Within r2SCAN meta-GGA, the (111) surface of W3Ti (space group Fm-3m) (terminated by half a plane of Ti over W) is found to have an outer atoms move out from slab middle (Ti) of -0.21 Å.
Within HSE06 hybrid DFT, the (0001) surface of Mg2ScCr3S8 (space group R-3m) (ending in half a plane of Sc over Mg, from the bulk band edges) is found to have an ionization potential of 5.85 eV.
A self-trapped hole (STH) in La2O6S (space group C2/c) was studied in r2SCAN meta-GGA, where its trapping energy equals 0.76 eV, its level above valence band equals 2.12 eV and its distortion energy equals 1.36 eV.
A S-site vacancy (V(S)) in La3SbS6 (space group Cmc2_1) (Wyckoff site 8b, x = 0.16, y = 0.24, z = 0.78) was studied in HSE06 hybrid DFT (remark: further charges may be stable), where its transition level above valence band (+2/0) equals 0.95 eV and its transition level below conduction band (+2/0) equals 1.03 eV.
Within r2SCAN+U, a randomly substituted solid solution of SrMo0.75Co0.25O3 (space group P4/mmm) (remark: The cell didn't keep the structure that is given, since the atoms of one kind of site moved 0.19 Å together, so its values are those of a distorted form; One of its two starts of the spins gave no result, and may have been far lower, so its energies are only upper limits) is found to have an energy of formation of -2.55 eV per atom.
Within r2SCAN meta-GGA, NiAs-type IrSn (space group P63/mmc) is found to have a states at Fermi level with spin-orbit coupling of 0.41 per eV per atom.
Within r2SCAN with HSE06 band edges, an O-site vacancy (V(O)) in Y2C3O9 (space group I2_13) (Wyckoff position 12b at (0.48, 0, 0.25), most favourable chemical potential limit for the defect) is found to have a formation energy with Fermi level in mid gap of 2.29 eV.
Within r2SCAN meta-GGA, the (10-1) surface of PdAu2F8 (space group P21/c) (ending in F over AuF2 (out of AuF3), F (out of AuF3) and Pd, from the bulk band edges) is found to have an ionization potential of 8.21 eV.
The (100) surface of stephanite (Ag5SbS4) (terminated by S over 2 Ag, from the bulk band edges) was studied in HSE06 hybrid DFT, where its ionization potential equals 5.68 eV.
The (010) surface of Co3B2O6 (space group Pnnm) (terminated by O over half a plane of B, 2 O and 3 Co) was studied in r2SCAN+U, where its outer atoms move out from slab middle (O) equals -0.09 Å.
C on Si's site next to Ga on Si's site in 4H-SiC (space group P63mc) was studied in HSE06 hybrid DFT (remark: shallow levels aren't counted), where its highest stable charge equals 0 e and its lowest stable charge equals -1 e.
Within r2SCAN+rVV10, TcAg2NaF8 (space group P2/m) is found to have an energy above hull of 46 meV/atom, a cohesive energy of 3.84 eV/atom and a density of 4.76 g/cm³.